First-principles data

| formula | symmetry | case | method | lowest ω_opt(Γ) (< 0 if imaginary) [cm-1] |
|---|---|---|---|---|
| 1T-palladium diselenide | P3̄m1 | - | HISS | 162.6 |
| Zn₃Cd₂Se₂Te₃ | R3m | - | Stillinger-Weber (force field) | 36.51 |
| Sn₂Ni | R3̄m | on the lattice of AuSn2 | HSE06 | 48.25 |
| AlRh₂Mn | Fm3̄m | - | HSE06 | 200.6 |